First-principles data

aqueous B(OH)2-OSi(OH)3, before any attack on the bond shown by the dash by B3LYP-D4/C-PCM → B–O distance to the leaving group 1.375 Å
vacancy-compensated Bi-doped Pca2₁ Hf₀.₅Zr₀.₅O₂, Bi on 18.8% of cation sites and vacancies on 4.69% of O sites, stress-free, one quasi-random Hf13Zr13Bi6O61 cell, uniform polarization reversal with oxygen crossing the cation planes, through Pbcm by r2SCAN+rVV10 → volume per cation at the transition state 34.38 Å3, theoretical band gap (at the transition state) 2.5 eV
gas-phase electron-impact dissociative ionization AlCl(OSiH₃) + e⁻ → SiH₃O⁺ (rearranged) + AlCl + 2e⁻ by B2GP-PLYP-D3(BJ)//ωB97X-D3(BJ) (remark: not checked against measurements) → thermochemical reaction threshold ΔE(0 K) 9.91 eV
interstitial Bi in organosilicate glass (SiCOH) with CH₂ making up a quarter of the inter-silicon bridges, mean over cells' lowest sites by r2SCAN+rVV10 on r2SCAN geometries (remark: not checked against measurements; the glass is a bond-switching model; inside a band) → (+3/+2) level relative to the valence band maximum -0.69 eV
gas-phase ion-pair formation e⁻ + Nb(NEt2) → Nb⁻ + NEt2⁺ (rearranged) + e⁻ by ωB97M-V//ωB97X-D3(BJ) (remark: not checked against measurements; an atom's spin-orbit lowering may be too small) → thermochemical reaction threshold ΔE(0 K) 7.68 eV
H₂* → 2 H* on acac-precovered Rh(111) (2.5 acac/nm²), 1.57 nm² cell, acac: acetylacetonate by RPBE//rev-vdW-DF2 (remark: not checked against measurements) → energy change of the surface reaction, each species adsorbed on its own -0.62 eV
the gas-phase reaction CuCl(SMe2) → CuCl + Me2S by a collision-limit estimate on CCSD(T)//PBE0-D3(BJ) (remark: not checked against measurements) → log10 of the upper limit to the high-pressure-limit rate constant (s⁻¹) at 200 °C -2.9, log10 of the upper limit to the high-pressure-limit rate constant (s⁻¹) at 300 °C 0.6, log10 of the upper limit to the high-pressure-limit rate constant (s⁻¹) at 400 °C 3.0
CoSi₂(110) slab with Co/Si termination and a SiH adsorbate layer, 1.21 nm² cell by rev-vdW-DF2 → surface work function at 7.4 adsorbates/nm² 4.63 eV, mean Bader charge per adsorbate at 7.4 per nm² 0.09 e, surface work function at 9.9 adsorbates/nm² 4.52 eV, mean Bader charge per adsorbate at 9.9 per nm² 0.12 e, surface work function at 10.7 adsorbates/nm² 4.51 eV, mean Bader charge per adsorbate at 10.7 per nm² 0.09 e
Si₀.₅Ge₀.₅(100) 2×1 with a single Cl bonded to each dimer atom, etch step Cl2(g) → Cl (held as an anion, near the surface but with no covalent bond to it) + Cl (on the site's own Si and its neighbour Ge), with the surface's Si-Ge parted (the first reaction of Cl2 near the Si-Si back bond of (*Ge)(*GeCl)(*Si)SiCl), 1.22 nm² cell by HSE06-D3(BJ)//r2SCAN+rVV10 (remark: r2SCAN+rVV10 missed its lab check on barriers; another bond may react more easily; one random arrangement of the alloy) → Ea from the adsorbed state 0.69 eV, TS energy relative to separated reactants 0.48 eV, transition-state energy relative to the final state, ETS − EFS 0.52 eV, effective barrier, defined as the largest rise from any state to a later state 0.69 eV
GaP in F-43m, Zn on Ga's site at the coherent twin boundary on (111), a rotation twin, charge -1 by r2SCAN (VASP) (remark: not checked against measurements; uncertain by about 0.005 eV from the potential step across the fault) → dopant segregation energy at the site closest to the fault plane, taken from the side of the polar fault with the lower dopant energy, negative values meaning segregation is favored 0.003 eV, minimum segregation energy over sites near the planar fault, for the side of the polar fault on which the defect has the lower energy, negative if bound to the fault 0.001 eV
AsH2(tBu) adsorbed on α-cristobalite SiO2(101) with 4.9 single silanols per nm², coverage 0.61 per nm², intact by r2SCAN+rVV10 → q_ads (Bader, net) 0.06 e, ΔE_vac on adsorption -0.29 eV
beta-SiC, substitutional Ag impurity at the C site, charge +3, no free-carrier scattering, 1e20 defects/cm³ by HSE06 (partly with r2SCAN force constants) + T-matrix and Boltzmann transport (remark: the same calculation in r2SCAN missed its lab check on dopants that give free carriers; the defect's scattering is probably a little low; from a small supercell, whose images affect the defect strongly) → reduction in lattice thermal conductivity at 300 K 68 %, increase in thermal resistivity at 300 K 3.9 m K/kW
amorphous Al₂O₃ with 7.2×10¹⁴ F atoms/cm², reaction Al(CO)* + 3 F* → Al vacancy + AlF3(CO)(g) at a top Al atom (originally bonded to 2 O and 2 F), 1.11 nm² cell by HSE06-D3(BJ)//r2SCAN+rVV10 (remark: not checked against measurements; a state may be metastable; one patch of a glass that a learned potential made; the surface is metastable, as it has a lower form) → desorption energy (E_des) of the etch product 2.74 eV
breakdown of Ir(C₂H₄)(CO)₃ already adsorbed on Al/Ir-terminated IrAl(110) into Ir(CO)₃* and C₂H₄* by RPBE//rev-vdW-DF2 (remark: this method puts whole depositions too far uphill) → energy change of the surface reaction, each species adsorbed on its own -0.54 eV
the reaction Al(CH3CH(CH2)CH3)2(Cp)* → Al(CH3CH(CH2)CH3)(Cp)* + CH3CH(CH2)CH3* on Al/Co-terminated CoAl(110) by harmonic transition-state theory on r2SCAN+rVV10//rev-vdW-DF2 (remark: the same calculation in rev-vdW-DF2 missed its lab check on barriers; the program warned about an electronic state; the slab's lower magnetic state isn't used) → log10 of the reverse rate constant in s⁻¹ at 300 °C, per site at unit coverages 2.9
low-density non-crystalline InGaZnO₄ (mass density 4.75 g/cm³), Zn atom (with a share of the trapped electrons; neighbours O at 1.87 and 1.93 Å; nearest metal In at 2.57 Å; 2.35 Å from the defect) at an O vacancy (charge 0; the missing O was bonded to 1 In, 1 Ga and 2 Zn; nearest metals Zn at 2.1 Å, Ga at 2.2 Å, In at 2.3 Å, Zn at 2.4 Å and Zn at 3.0 Å) by HSE06 on r2SCAN geometries (remark: such values missed their lab check; a learned potential made the glass) → C_Q (e²qQ/h) of ⁶⁷Zn 47.9 MHz, ηQ 0.48
the reaction Rh(acac)3* → Rh(acac)2* + acac* on Si-terminated MnP-type RhSi(011) (axes b < a < c), acac: acetylacetonate by harmonic transition-state theory on optB88-vdW//rev-vdW-DF2 (remark: the same calculation in rev-vdW-DF2 missed its lab check on barriers; the path may rise further; only an estimate, as no saddle converged) → log10 of the rate constant of the forward reaction in s⁻¹ at 200 °C 9.6, log10 of the rate constant of the forward reaction in s⁻¹ at 300 °C 10.4, log10 of the rate constant of the forward reaction in s⁻¹ at 400 °C 10.9, log10 of the reverse rate constant in s⁻¹ at 300 °C, per site at unit coverages -19.5, base-10 logarithm of the reactive sticking coefficient at 300 °C 0.0
amorphous Ta2O5, one H2 molecule, at one cell's bottleneck, in a ring of 6 Ta and 6 O atoms, centred 1.74 Å from the nearest atom of the undisturbed glass, closest contact H to O 2.11 Å by r2SCAN+rVV10 (remark: not checked against measurements; a learned potential made the glass; bonds of the glass change) → percolation barrier for permeation through the glass, measured from the free gas 1.39 eV, migration energy Em (deepest site to the peak of the lowest-barrier path across the glass) 1.57 eV, zero-point contribution to the permeation barrier 0.14 eV
cyclo[CH2CH2CH2CH2CH2CH] adsorbed on Mo/Si-terminated tetragonal MoSi2(110) by rev-vdW-DF2 → shortest C-Si distance (adsorbate C, surface Si) 1.97 Å, shortest H-Mo distance (adsorbate H, surface Mo) 2.13 Å, largest C-C bond length inside the adsorbate 1.54 Å
the second intermediate in the aqueous cleavage of the Si-Si bond of Si(SiH3)F2-SiH3 (a cluster model of silicon) by water (helped by ethylenediamine), 3 further explicit waters, etchant at 1 mol/L, associative path; at this point: adduct by ωB97M-V/SMD//B3LYP-D4 → Wiberg bond order (WBO) of the silicon–silicon bond to the leaving group 0.90, intrinsic atomic orbital (IAO) charge on the Si center 1.17 e, charge of the departing Si atom in the intrinsic atomic orbital basis 0.29 e, Wiberg bond index of the newly formed Si–O bond 0.84
wurtzite CoO(0001) with 5.7 bridging OH per nm² (a model of cobalt's native oxide), MoCl5 adsorbed on a full inhibitor layer of aniline (bound by aniline + OH* → C6H6N* + H2O; 3.6 per nm²), 1.40 nm² cell, gas at 10 Pa by transition-state theory on r2SCAN+rVV10 (remark: not checked against measurements; it binds more strongly between the inhibitors; the adsorbed precursor is ionized, so this holds only at about one per cell; with estimated vibrations) → log₁₀ of the equilibrium fractional surface coverage of the undissociated molecule at 400 °C, reactions excluded -0.1
tetragonal P42/nmc phase of ZrO₂ with Ca on 3.12% of the cation sublattice, 1.56% of O sites vacant for charge compensation and a further 1.56% vacant without compensation, stress-free, one quasi-random Zr31CaO62 cell by HSE06 on r2SCAN+rVV10 geometries (remark: not checked against measurements) → offset of the highest occupied level from that of the polar Pca2_1 phase, aligned at the anions 0.68 eV, CBM relative to the polar Pca21 phase's CBM, anion-aligned 0.55 eV
vacuum-separated ZrO₂ (011) slab containing 8 cation planes and constructed from the non-centrosymmetric orthorhombic structure (space group Pca2_1), polar axis c, with 1 × (O replaced by 2 F) on each face per 38 Å² cell, faces named by its polarization as cut by one-shot HSE06 on r2SCAN+rVV10 orbitals and geometries (remark: not checked against measurements; the film left that phase as it relaxed, and what it became depends on the search; rough, as the bare film leaves this phase) → substitution energy per O replaced with 2 F, relative to the clean slab, with HF as reactant and H₂O as by-product (negative if exothermic) -2.035 eV
LaPd₂Ga in Pnma, r2SCAN structure, axes c < b < a by r2SCAN meta-GGA → Sharvin conductance per unit area through the (001) plane 0.283 ×10¹⁵ S/m², Sharvin conductance per unit area through the (100) plane 0.273 ×10¹⁵ S/m², Sharvin conductance per unit area through the (010) plane 0.350 ×10¹⁵ S/m², Sharvin conductance per unit area through the (110) plane 0.323 ×10¹⁵ S/m², Sharvin conductance per unit area through the (101) plane 0.285 ×10¹⁵ S/m², Sharvin conductance per unit area through the (011) plane 0.318 ×10¹⁵ S/m²
CH₃/Si(111) at 1 ML coverage (one CH₃ on every topmost Si), etch step (*Si)3Si(CH3) + H2O(g) + H2O(g) → (*Si)2Si(CH3)(OH) + *SiH + H2O(g) (H2O breaking the Si-Si back bond, with a second H2O as the proton's relay), 1.15 nm² cell by HSE06-D3(BJ)//r2SCAN+rVV10 with a CCSD(T) cluster correction (remark: not checked against measurements) → combined adsorption energy E_ads of both molecules in the pre-reaction complex (negative if favourable) -0.42 eV, E_rxn (non-interacting products minus non-interacting reactants) 0.90 eV, reaction energy before product desorption (relative to isolated reactants) 0.61 eV, desorption energy of the gas-phase product 0.28 eV
beryllium- and titanium-codoped wurtzite AlN, with 12.5% and 12.5% of cation sites occupied, respectively, stress-free, one quasi-random Al36Be6Ti6N48 cell, single domain by r2SCAN meta-GGA (remark: not checked against measurements) → stiffness tensor element c11 367 GPa, stiffness tensor element c12 141 GPa, stiffness tensor element c13 121 GPa, stiffness tensor element c33 288 GPa, stiffness tensor element c44 115 GPa
free-standing rhombohedral (R3) HfO₂(111) slab with 4 cation layers, indexed on a 5.1 × 5.1 × 5.1 Å cell, bare, faces named by its polarization as cut by r2SCAN+rVV10 (remark: not checked against measurements; the film left that phase as it relaxed, and what it became depends on the search) → average bond length d_avg in cation layer 1 counted from the face on the positive side of the polarization 2.107 Å, average bond length d_avg in cation layer 2 counted from the face on the positive side of the polarization 2.115 Å, average bond length d_avg in cation layer 3 counted from the face on the positive side of the polarization 2.117 Å, average bond length d_avg in cation layer 4 counted from the face on the positive side of the polarization 2.101 Å
NbO(OH)⁺ + OH + 2e⁻ channel in electron ionization of gas-phase NbO(OH)₂ by CCSD(T)//ωB97X-D3(BJ) (remark: not checked against measurements; some of this molecule's thresholds have a large triples correction) → thermochemical reaction threshold ΔE(0 K) 12.69 eV
Ir(111) with adsorbed CCHCH₂CHCCH₂CH₂CO by rev-vdW-DF2 → total net Bader charge summed over the adsorbate atoms -0.78 e, work-function difference between the surface with and without the adsorbate, one adsorbate per 1.03 nm² -1.21 eV, highest unscaled harmonic adsorbate frequency ω_max 3029 1/cm
the gas-phase reaction TiCl4(SMe2) → TiCl4 + Me2S by a collision-limit estimate on CCSD(T)//PBE0-D3(BJ) (remark: not checked against measurements; at the collision or kT/h limit) → log10 of the upper limit to the high-pressure-limit rate constant (s⁻¹) at 300 °C 13.1
product complex for the gas-phase ligand-exchange reaction WOCl₄ + AlH(CH₃)₂ → WH(O)Cl₃ + Al(CH₃)₂Cl, singlet by r2SCAN-D4//ωB97X-D3(BJ) (remark: not checked against measurements) → H_rel (298 K, separated reactants as zero) -152.2 kJ/mol
pseudomorphic vanadium on palladium (111) by r2SCAN+rVV10 → minimum principal in-plane strain of the film relative to its bulk bcc (110) plane (tension positive) -7.5 %, maximum principal misfit strain against its own bcc (110) plane (positive in tension) 13.2 %, lattice mismatch strain of the film against fcc (111) at the same volume per atom (positive if the film is stretched) 3.8 %